According to DFT (PBE), ordered NbAs0.5P0.5 [Imm2] (remark: doubtful) has a DOS near E_F (about ±0.2 eV) of 0.174 states/eV per atom and a ⟨v_F⟩ of 3.148 10⁵ m/s. At the r2SCAN meta-GGA level, a neutral native K interstitial in KCoO2 [Cmme] (pure-element reservoirs, 32-atom supercell) (remark: doubtful: it includes the strain energy of another functional's geometry) shows a defect formation enthalpy ΔH_f of 2.47 eV. At the PBE+D3(BJ) level, wurtzite AlN(10-10) [P6_3mc] (t_film = 5.4 Å) shows a CBM depth below vacuum of 3.02 eV. In experiments on AlN (wurtzite, P63mc), the electron affinity is 1.9 eV (298 K). At the DFT (PBEsol) level, PtGe4 [P4/nbm] shows a mean atomic volume of 17.6 Å^3/atom. According to DFT (PBEsol), an As atom occupying a S lattice site in Na3AuS2 [R-3c] (doped with 12.5% arsenic) has a net μ_spin per cell of 0.999 μB and a largest local magnetic moment (spin contribution) of 0.276 μB. At the revPBE+D3(BJ) level, a neutral Al vacancy (next to 1 As and 3 Sb) in Al2AsSb [R3m] (28-atom cell) shows a calculated energy gap between occupied and unoccupied states of 0.000 eV. At the revPBE level, a sheet of BN shows an ionization potential (IP) of 5.85 eV. At the DFT (PBE) level, a neutral S vacancy (next to 2 Nb and 1 W) in a sheet of NbWS4 (36-atom cell) shows a DOS near E_F (about ±0.4 eV) of 0.457 states/eV per atom. According to SCAN, a Li atom occupying a Ge lattice site in a sheet of GeTiO3 (on 1 of 6 sublattice sites) (remark: doubtful) has a CBM depth below vacuum of 4.84 eV. According to r2SCAN meta-GGA, corundum-type Ti2O3(0001) (t_film = 9.3 Å) has a DOS near E_F (about ±0.2 eV) of 0.997 states/eV per atom. According to PBE+rVV10L, ordered Cd0.5Mg0.5Te [P-4m2] has a calculated energy gap of 1.49 eV. At the DFT-LDA level, an isolated sheet of InS shows an ionization potential (IP) of 6.55 eV.